DFT results

* Rb3Na6SbAs2O12 (I222): MACE-MPA-0 (machine-learned potential) bulk modulus B 38 GPa
* Y5N (R-3m): WC V/N 26 Å³ per atom
* monoclinic CaTi2WO8(010) (C2/m), 9.6 Å thick: LDA+U (remark: doubtful: it includes the strain energy of another functional's geometry) specific surface energy 1.3 J m-2
* tetragonal Nb3B2(101) (P4/mbm), 5.8 Å thick: HISS calculated E_g 0.0 eV; vs measured: bulk Nb3B2 (P4/mbm): band gap = 0 eV (metallic, no gap)
* rhombohedral Cs4HgP2 (R-3m): r²SCAN V/N 45 Å³ per atom
* Sc3Hf4Zr4 (Immm), (001) surface, 17.4 Å film: HSE03 (remark: doubtful: it includes the strain energy of another functional's geometry) specific surface energy 1.9 J m-2
* 9R-barium ruthenate (R-3m), S_{O} center (site 2 of 2), on 1 of 18 sublattice sites: WC (remark: doubtful: it includes the strain energy of another functional's geometry) energy of substitution 2.4 eV
* Mn2Zr2CGe2 (I4/mmm), (100) surface, 9.5 Å film: HSE (remark: doubtful: it includes the strain energy of another functional's geometry) specific surface energy 1.8 J m-2
* rhombohedral Ga3Al2P2Sb3(11-20) (R3m), 6.2 Å thick: r²SCAN valence band maximum below the vacuum level 5.2 eV
* orthorhombic Ti3AuC (Cmcm): r²SCAN density of states within about 0.4 eV of the Fermi energy 0.700 states/eV per atom
* tetragonal UCoP2(100) (P4/nmm), 3.7 Å thick: SevenNet-0 (machine-learned potential) specific surface energy 1.2 J m-2
* tetragonal Nb14VSn (P4/mmm): SCAN+rVV10 density of states within about 0.4 eV of the Fermi energy 1.104 states/eV per atom